Calculations on Mn substituted at Al sites of the Al3Sc(111)/3C-SiC(111) coincidence interface, Si-terminated on the 3C-SiC side (most energetically favourable site, 1 impurity atom per 1.16 nm², cell matching 4:13, misorientation 13.9°, strain on SiC 4.1%/4.1%) with r2SCAN (remark: an idealized interface, with no sites tried inside the SiC) yield a shortest Mn-Si distance from the solute of 2.65 angstrom, a shortest Mn-Al distance from the solute of 2.75 angstrom, a shortest Mn-C distance from the solute of 2.81 angstrom, a shortest Mn-Sc distance from the solute of 2.93 angstrom, a net atomic charge of the Mn solute (Bader) of 0.05 e and a magnetic moment of the Mn solute (Hirshfeld) of 3.71 μB.
Calculations on substitutional Mn at a Si site of the coincidence interface joining Si-terminated NiSi2(111) to Ti-terminated TiN(111) (most energetically favourable site, 1 impurity atom per 0.88 nm², cell matching 7:12, misorientation 10.9°, strain on TiN -2.8%/-2.8%) with r2SCAN (remark: an idealized interface, with no sites tried inside the TiN) yield a shortest Mn-Si distance from the solute of 2.38 angstrom, a shortest Mn-Ni distance from the solute of 2.62 angstrom, a net atomic charge of the Mn solute (Bader) of 0.70 e, a magnetic moment of the Mn solute (Hirshfeld) of 3.27 μB and a Voronoi volume of the Mn solute of 13.9 Å3.